Computed values

Formula; Symmetry; Theory; Result
CaHgO2; R-3m; HSE06 hybrid DFT; "electronic permittivity 3.60; lowest optical vibration at Γ 121 cm⁻¹; highest vibration at Γ, with the longitudinal shift 748 cm⁻¹"
orthorhombic CdKP; No. 62; HSE06+D3; volume 22.4 Å³/atom